Compound; Space group; Case; Method; Result
K2Li2SnTe4; Fmm2; (110) surface, 4.3 Å film; LDA; ionization potential (IP) 5.28 eV
cubic BHf2Ir6; Fm-3m; -; HSE06; atomic volume 14.3 Å³/atom